First-principles data

At the DFT-r2SCAN level, Na4PbCl6 (space group Cmcm) shows a nearest neighbours (Na–Cl) of 2.74 Å and a nearest neighbours (Pb–Cl) of 2.88 Å.